DFT results

Task: estimate the r2SCAN+rVV10 result for the VNi<sub>3</sub> (112)/Pd<sub>5</sub>B<sub>2</sub> (201) interface.
Answer: work of separation 3.88 J/m², shortest distance across 2.00 Å and contact potential 0.196 eV

Q: What does r2SCAN+rVV10 give for I4/mmm In(110) on P63/mmc ZrNi3(10-10), fit 2?
A: The work of separation is 2.86 J/m², the shortest distance across is 2.47 Å and the contact potential is -0.761 eV.

Q: What does r2SCAN+rVV10 give for the YSi (001)/HfTe<sub>5</sub> (010) interface?
A: The work of separation is 0.853 J/m², the shortest distance across is 2.54 Å and the contact potential is -1.38 eV.

Task: estimate the r2SCAN+rVV10 result for P63/m Ba4Ta2O9(0001) on I41/amd YVO4(110).
Answer: work of separation 1.20 J/m², shortest distance across 2.21 Å and interface dipole -3.57 eV

Task: estimate the r2SCAN+rVV10 result for the Li (100)/MoGe<sub>2</sub> (101) interface.
Answer: work of separation 2.07 J/m², shortest distance across 2.39 Å and contact potential -1.65 eV

Task: estimate the r2SCAN+rVV10 result for the ErMg (100)/TiN (100) interface.
Answer: work of separation 1.96 J/m², shortest distance across 2.30 Å and contact potential 0.278 eV

Q: What does r2SCAN+rVV10 give for the TeO<sub>3</sub> (0001)/Ba<sub>2</sub>PCl (0001) interface, lattice match 2?
A: The work of separation is 1.71 J/m².

Task: estimate the r2SCAN+rVV10 result for the LaOF (100)/GaAs (110) interface.
Answer: work of separation 1.28 J/m², shortest distance across 1.94 Å and interface dipole -2.84 eV

Q: What does r2SCAN+rVV10 give for the ScSe (100)/Zn<sub>2</sub>SnO<sub>4</sub> (001) [spinel (100)] interface (remark: this method failed a lab check: work of separation)?
A: The work of separation is 2.25 J/m².

Task: estimate the r2SCAN+rVV10 result for P-3m1 PdTe2(0001) on Fm-3m TiC(100).
Answer: work of separation 0.790 J/m², shortest distance across 2.28 Å and contact potential 0.249 eV

Q: What does r2SCAN+rVV10 give for the tetragonal YSi<sub>2</sub> (103)/LaCu<sub>2</sub> (0001) interface?
A: The work of separation is 2.55 J/m², the shortest distance across is 2.26 Å and the contact potential is -0.0510 eV.

Q: What does r2SCAN+rVV10 give for the Ca<sub>2</sub>Sn (001)/TiO<sub>2</sub> (101) (I4<sub>1</sub>/amd) interface?
A: The work of separation is 1.43 J/m², the shortest distance across is 2.18 Å and the interface dipole is -2.37 eV.

Q: What does r2SCAN+rVV10 give for the TaSi<sub>2</sub> (10-11)/Ru (0001) interface, lattice match 2?
A: The work of separation is 4.52 J/m², the shortest distance across is 2.30 Å and the contact potential is -0.0825 eV.

Task: estimate the r2SCAN+rVV10 result for the LaCu<sub>2</sub> (10-10)/WC (10-11) interface.
Answer: work of separation 3.60 J/m², shortest distance across 1.99 Å and contact potential -0.0398 eV

Task: estimate the r2SCAN+rVV10 result for P-3m1 Ta2C(0001) on I-42d AgGaSe2(103) (remark: this method failed a lab check: work of separation).
Answer: work of separation 2.73 J/m²

Q: What does r2SCAN+rVV10 give for the Bi<sub>12</sub>GeO<sub>20</sub> (110)/AlInAs<sub>2</sub> (112) [zincblende (110)] interface?
A: The work of separation is 0.764 J/m², the shortest distance across is 1.76 Å and the interface dipole is -1.29 eV.

Task: estimate the r2SCAN+rVV10 result for the Er (0001)/CuInTe<sub>2</sub> (103) interface (remark: this method failed a lab check: work of separation).
Answer: work of separation 2.29 J/m²

Q: What does r2SCAN+rVV10 give for the SnO (001)/Sr<sub>3</sub>Ti<sub>2</sub>O<sub>7</sub> (001) interface?
A: The work of separation is 0.356 J/m², the shortest distance across is 3.58 Å and the interface dipole is 0.137 eV.

Q: What does r2SCAN+rVV10 give for the CsAgO (101)/InSb (110) interface?
A: The work of separation is 0.465 J/m², the shortest distance across is 2.09 Å and the interface dipole is -2.04 eV.

Task: estimate the r2SCAN+rVV10 result for the Re (10-10)/monoclinic Al<sub>2</sub>O<sub>3</sub> (100) interface (remark: this method failed a lab check: work of separation).
Answer: work of separation 1.18 J/m²

Task: estimate the r2SCAN+rVV10 result for I-43d Bi4Ge3O12(100) on P63mc CdSe(11-20).
Answer: work of separation 0.487 J/m², shortest distance across 2.25 Å and interface dipole 0.0233 eV

Task: estimate the r2SCAN+rVV10 result for the W<sub>5</sub>Si<sub>3</sub> (100)/Fe<sub>2</sub>O<sub>3</sub> (10-11) interface (remark: this method failed a lab check: work of separation).
Answer: work of separation 2.63 J/m²

Task: estimate the r2SCAN+rVV10 result for the CsAuCl<sub>3</sub> (100)/Te (10-10) interface.
Answer: work of separation 0.222 J/m², shortest distance across 3.26 Å and interface dipole 0.736 eV

Q: What does r2SCAN+rVV10 give for P4/nmm BiOBr(001) on P63/mmc MoSe2(0001)?
A: The work of separation is 0.259 J/m², the shortest distance across is 3.69 Å and the interface dipole is -0.0202 eV.

Task: estimate the r2SCAN+rVV10 result for the Sn (101)/Bi (0001) interface, lattice match 2.
Answer: work of separation 0.570 J/m², shortest distance across 3.09 Å and contact potential -0.0754 eV

Task: estimate the r2SCAN+rVV10 result for the CaP (10-10)/SiC<sub>2</sub>N<sub>4</sub> (110) interface.
Answer: work of separation 0.453 J/m², shortest distance across 2.37 Å and interface dipole -1.77 eV

Task: estimate the r2SCAN+rVV10 result for the monoclinic Al<sub>2</sub>O<sub>3</sub> (100)/GeS (100) interface.
Answer: work of separation 0.410 J/m², shortest distance across 3.04 Å and interface dipole 0.0537 eV

Task: estimate the r2SCAN+rVV10 result for P-4m2 AlInAs2(100) [zincblende (110)] on Cmcm CaPtO3(110).
Answer: work of separation 2.77 J/m², shortest distance across 1.70 Å and interface dipole -1.30 eV

Q: What does r2SCAN+rVV10 give for the AlAs (110)/MoSe<sub>2</sub> (0001) interface?
A: The work of separation is 0.242 J/m², the shortest distance across is 3.45 Å and the interface dipole is -0.0709 eV.

Task: estimate the r2SCAN+rVV10 result for the CaS (100)/ZnSe (100) interface.
Answer: work of separation 0.808 J/m², shortest distance across 2.38 Å and interface dipole -1.22 eV

Task: estimate the r2SCAN+rVV10 result for P6222 NbGe2(10-10) on P63/mmc Mg(10-10), fit 2.
Answer: work of separation 1.79 J/m², shortest distance across 2.66 Å and contact potential 1.02 eV

Q: What does r2SCAN+rVV10 give for the Bi<sub>2</sub>Te<sub>3</sub> (0001)/Fe<sub>2</sub>O<sub>3</sub> (0001) interface?
A: The work of separation is 0.535 J/m², the shortest distance across is 2.68 Å and the interface dipole is 0.0841 eV.